1. orthorhombic Sb2Se3, substitutional Ir on the Sb site (Ir_Sb), on the 4c site with 6 Se neighbours at a mean 2.95 Å: DD-RSH-CAM (remark: this charge state isn't settled) nearest-neighbor Ir-Se distance (charge state +4) 2.43 angstrom, Ir displacement from the ideal lattice site, charge state +4 1.08 angstrom, nearest-neighbor Ir-Se distance (charge state +2) 2.43 angstrom, Ir displacement from the ideal lattice site, charge state +2 1.14 angstrom, nearest-neighbor Ir-Se distance (charge state 0) 2.43 angstrom, Ir displacement from the ideal lattice site, charge state 0 0.19 angstrom